At the level of a mean-field microkinetic model on optB88-vdW//rev-vdW-DF2 (worse than guessing on published processes), thermally activated ALD of Ir on the (100) face of iridium by dosing (EtCp)Ir(1,3-CHD) and then H2O (doses: 10 Pa for 2 s then 100 Pa for 10 s, with 5 s purges, chd: 1,3-cyclohexadiene) (remark: this model missed its lab check; the model has no sink for the precursor's carbon, so any that stays limits growth; no growth of Ir, with solid C favoured; that may be false, as this functional puts deposition too far uphill) shows a net GPC (Ir, 100 °C) of 0.00 atoms/nm² and a net GPC (Ir, 200 °C) of 0.00 atoms/nm².